Simulation summary

crystal & space group & case & method & remark & formation enthalpy [eV per atom] & expt. \\
\hline
CdZn3S4 & P3m1 & - & PET-MAD-S 1.6 (machine-learned potential) & - & -0.95 & - \\
ZrAg5Sn2 & Pmm2 & - & r²SCAN & - & -0.02 & - \\
hexagonal NiRh2Fe & P-6m2 & - & GGA-PBE & doubtful & 0.09 & - \\
orthorhombic TiHfGe2O8 & C222 & - & GGA-PBEsol & - & -2.46 & - \\
InGaSbAs & Cm & - & GGA-PBE & - & -0.18 & - \\
trigonal La2S2Te & P-3m1 & - & GGA-PBE & - & -2.05 & - \\
orthorhombic Sn2Mn2PrSm2 & Cmcm & - & GGA-PBE & - & -0.19 & - \\
InGaSb2 & P3m1 & - & DFT-LDA & - & -0.08 & - \\
tetragonal Ti2CaSrO6 & P4/mmm & - & DFT-LDA & - & -3.53 & - \\
rhombohedral Mo3Ti & R-3m & - & PET-OMAD-S (machine-learned potential) & - & -0.12 & - \\
rhombohedral LuLiK2Cl6 & R-3m & - & r2SCAN+rVV10 & doubtful: it includes the strain energy of another functional's geometry & -2.40 & - \\
Ta2Nb2CN3 & P-6m2 & - & PET-OMAD-S (machine-learned potential) & - & -0.98 & - \\
tetragonal SnTiPb2O6 & I4mm & - & r²SCAN & doubtful: it includes the strain energy of another functional's geometry & -2.12 & - \\
orthorhombic TaTiO4 & Cmmm & - & GGA-PBEsol & doubtful: it includes the strain energy of another functional's geometry & -2.97 & - \\
monoclinic NbTaLu2O8 & C2 & - & MACE-MPA-0 (machine-learned potential) & - & -3.38 & - \\
monoclinic InB2N3 & C2/m & - & LDA+SOC & doubtful: it includes the strain energy of another functional's geometry & -0.56 & - \\
trigonal WSnS3Se & P3m1 & - & GGA-PBEsol & doubtful: it includes the strain energy of another functional's geometry & -0.38 & - \\
orthorhombic HfVSi2 & Pmmm & - & DFT-LDA & - & -0.38 & - \\
orthorhombic PtIrW5Nb & Pmm2 & - & r²SCAN & - & -0.06 & - \\
rhombohedral Hf2InLiO6 & R3 & - & SevenNet-0 (machine-learned potential) & - & -2.82 & - \\
alpha-Si3N4 & P31c & - & PET-OMAD-S (machine-learned potential) & - & -1.26 & formation enthalpy -828.9 kJ/mol (α) \\
tetragonal tantalum(III) nitride & I4_1md & - & PET-OMat-S (machine-learned potential) & - & -1.15 & TaN (phase not stated): formation enthalpy -58.2 kcal/mol (298 K) \\
hexagonal Pt2Co2SiGe & P-6m2 & - & PET-OMat-S (machine-learned potential) & - & -0.26 & - \\
orthorhombic Ni5Ge3 & Cmmm & - & MACE-MPA-0 (machine-learned potential) & - & -0.25 & - \\
MgTaO3 & Pm-3m & - & MACE-MPA-0 (machine-learned potential) & - & -2.39 & - \\
trigonal CdPbS2 & P3m1 & - & DFT-LDA & doubtful: it includes the strain energy of another functional's geometry & -0.52 & - \\
cubic PtVSi & F-43m & - & DFT-LDA & doubtful: it includes the strain energy of another functional's geometry & -0.45 & - \\
CuPt-ordered GaInAs2 & - & - & GGA-PBE & - & -0.27 & - \\
tetragonal Al2BiLaO6 & P4/mmm & - & GGA-PBEsol & - & -2.80 & - \\
tetragonal NiPtZr2Ge2 & P-4m2 & - & r²SCAN & - & -0.98 & - \\
rhombohedral ZnCaO2 & R-3m & ordered, space group R-3m, 38% unlike pairs & r²SCAN & - & -2.32 & - \\
trigonal Mg2STe & P3m1 & - & GGA-PBE & - & -1.09 & - \\